Simulation summary

According to r2SCAN meta-GGA, Ni2TiAl (Fm-3m) has a mean on-site force constant Φii of Ni of 78 N/m, a mean on-site force constant Φii of Ti of 175 N/m and a mean on-site force constant Φii of Al of 150 N/m.
According to HSE06 + SOC, hole-type charge carriers in CaS3O10 (P21/c, #14) (remark: The holes are so heavy that they may hop rather than move in bands, which the calculation assumes) has a 900 K Seebeck coefficient when doped to 1e+18 carriers per cubic centimeter of 785 uV/K, a 900 K Seebeck coefficient when doped to 1e+19 carriers per cubic centimeter of 587 uV/K, a 900 K Seebeck coefficient when doped to 1e+20 carriers per cubic centimeter of 388 uV/K and a 900 K Seebeck coefficient when doped to 1e+21 carriers per cubic centimeter of 188 uV/K.
At the r2SCAN meta-GGA level, intermetallic NbNiGa (F-43m, #216) shows an average longitudinal optical (LO) phonon energy of 38 meV.
According to r2SCAN + SOC, conduction-band electrons in intermetallic MoAl5 (P6322, #182) (remark: The undoped crystal's own electrons and holes change the coefficient by 10 μV/K or more up to 10²¹ per cm³ at 300 K, up to 10²¹ at 600 K and up to 10²¹ at 900 K, and the second set's often at heavier doping and lower temperature too. Those values hang on the overlap, and on giving electrons and holes the same relaxation time. HSE06 gives these bands no gap) has a 600 K Seebeck coefficient when doped to 1e+18 carriers per cubic centimeter of -1 uV/K, a 600 K Seebeck coefficient when doped to 1e+19 carriers per cubic centimeter of -1 uV/K, a 600 K Seebeck coefficient when doped to 1e+20 carriers per cubic centimeter of -1 uV/K and a 600 K Seebeck coefficient when doped to 1e+21 carriers per cubic centimeter of 0 uV/K.